Simulation summary

surface step C2H5* + O* → CH3CH* + OH* on the (111) face of platinum; optB88-vdW//rev-vdW-DF2 (remark: not checked against measurements); reaction energy (each species adsorbed separately): 0.09 eV
surface step CH2CHCHCH2* + O* → CH2CHCHCH* + OH* on the (111) face of rhodium; r2SCAN+rVV10//rev-vdW-DF2 (remark: not checked against measurements; the slab's lower magnetic state isn't used); reaction energy (each species adsorbed separately): 0.15 eV
pristine TiN(100), reaction GaMe3 → GaMe2* + Me* (GaMe3 = trimethylgallium), simulation cell cross-section 1.16 nm²; optB88-vdW//r2SCAN+rVV10 (remark: not checked against measurements); reaction energy (from the separated reactants to the adsorbed products): -0.72 eV
the reaction SiH2F* → SiH2* + F* on Si-terminated TaSi2(10-12); RPBE//rev-vdW-DF2 (remark: not checked against measurements); reaction energy (each species adsorbed separately): -0.10 eV
bond scission in MoO(NH3)* to give MoO* and NH3* on a β-Mo2N(001) slab terminated by Mo and N atoms; rev-vdW-DF2 (remark: this method puts whole depositions too far uphill; the program warned about an electronic state); reaction energy (each species adsorbed separately): 0.16 eV
elementary step *NHN → *NH + *N on the Hf/N-terminated (100) facet of HfN; rev-vdW-DF2 (remark: not checked against measurements; the program warned about an electronic state); reaction energy (each species adsorbed separately): 0.22 eV
elementary step CH3CO* → CH2CO* + H* on CO-covered Ir(111) with 7.8 preadsorbed CO per nm², cell cross-section 1.03 nm^2; r2SCAN+rVV10//rev-vdW-DF2 (remark: not checked against measurements; the layer rearranges into a higher form than its reference, and a lower one may exist); reaction energy (each species adsorbed separately): 0.62 eV
splitting of chemisorbed CH3CH2CH2CH2 into adsorbed CH3CH2CH2CH and a hydrogen adatom on Si-terminated C54-type TiSi2(111); r2SCAN+rVV10//rev-vdW-DF2 (remark: not checked against measurements); reaction energy (each species adsorbed separately): 0.40 eV
bare Mo(110), reaction MoO2Cl2 → MoO2Cl2* (between the inhibitors) at a full inhibitor layer of ethanethiol (bound by EtSH → C2H5S* + ½ H2; 5.9 per nm²), 1.54 nm² cell; rev-vdW-DF2//r2SCAN+rVV10 (remark: not checked against measurements; the inhibitors move aside, over an unknown barrier); reaction energy (from the separated reactants to the adsorbed products): -2.72 eV
W(110) + 3.5 Cl nm⁻² (terrace), etch step *WCl + *Cl → WCl2(g) (the W is an adatom, and takes Cl from the terrace), 1.13 nm^2 surface supercell; rev-vdW-DF2//r2SCAN+rVV10 (remark: not checked against measurements); reaction energy (to the adsorbed products, before desorption): -0.08 eV
amorphous MoO3 with 4.1 OH/nm² (model of the native oxide on Mo), reaction O-H* + MoCl5 → O-MoCl4* + HCl at a full inhibitor layer of ethanol (bound by EtOH + OH* → C2H5O* + H2O; 3.4 per nm²), less one molecule per cell,, simulation cell cross-section 1.46 nm²; r2SCAN+rVV10 (remark: not checked against measurements; one patch of a glass that a learned potential made; the separated products may be too high); reaction energy (from the separated reactants to the separated products): -0.75 eV
amorphous Al2O3 with 7.2 OH per nm², reaction O-[C3H9Si]* + MoCp2H2 → O-MoH(C5H5)2* + [C3H9Si]H (MoCp2H2 = bis(cyclopentadienyl)dihydridomolybdenum) at a full inhibitor layer of (dimethylamino)trimethylsilane (bound by SiMe3(NMe2) + H* → SiC3H9* + C2H7N; 2.7 per nm²), less one molecule per cell,, 1.11 nm² cell; HSE06-D3(BJ)//r2SCAN+rVV10 (remark: not checked against measurements; one patch of a glass that a learned potential made; the slab has a lower form); reaction energy (from the separated reactants to the adsorbed products): 1.57 eV; reaction energy (from the separated reactants to the separated products): 1.53 eV